Simulation summary

Tb2RuGe2 (C2/m) / r²SCAN / Ge 4p PDOS per atom integrated over occupied states: 2.9 / normalized first moment of the occupied Ge 4p projected density of states about E_F: -2.95 eV